VASP (PBEsol) gives CuGaSe₂:Na ([Na] = 10^16 cm⁻³, growth temperature 950 °C, anion share 1, Cu share 1) (remark: in holes, at the solubility limit) a log10 of the doping limit per cm³ of 21.08.